{"compound": "InGaZnO4 in a low-density amorphous state at 5.53 g/cm³", "system": "Ga atom (neighbours O at 1.86, 1.93, 1.94 and 2.10 Å; H at 1.74 Å; nearest metal Zn at 3.14 Å; 1.74 Å from the defect) at interstitial H (charge -1; as H on metal; nearest metals Ga at 1.7 Å, Zn at 1.8 Å, Zn at 2.1 Å, Zn at 3.3 Å and Ga at 3.7 Å)", "method": "r²SCAN", "remark": "such values missed their lab check; a learned potential made the glass; usually not the lowest form at this charge; includes a lasting rearrangement of the glass", "⁷¹Ga C_Q [MHz]": -7.6, "electric field gradient asymmetry parameter": 0.45}
{"compound": "amorphous Ga2O3 (a-Ga2O3)", "system": "Ga atom (bonded to 5 O; 2.89 Å from the defect) at an O vacancy holding two H (charge +2; as one H on metal and a hydroxyl; the missing O was bonded to 3 Ga; nearest metals Ga at 1.8 Å, Ga at 1.8 Å, Ga at 2.6 Å, Ga at 3.1 Å and Ga at 3.5 Å)", "method": "r²SCAN", "remark": "such values missed their lab check; a learned potential made the glass", "⁷¹Ga C_Q [MHz]": 17.8, "electric field gradient asymmetry parameter": 0.27}